Ni$_{2}$LaSrAs$_{2}$ (P$\bar{3}$m1) by r2SCAN meta-GGA => cell volume per atom 21.1 Å³/atom